Compound & Symmetry & Case & Method & Isomer shift against Ir metal (Ir) [mm/s] & Quadrupole splitting (Ir) [mm/s] \\
\hline
NaRaIrH₆ & #216 & iridium-193 Mössbauer spectra & r2SCAN & 0.36 & 0.00 \\